First-principles data

Al2Ru3Ti [P-3m1, No. 164] by DFT-LDA (remark: doubtful: it includes the strain energy of another functional's geometry) => ΔE_mix vs. Pm-3m RuAl and Pm-3m RuTi -47.79 meV atom⁻¹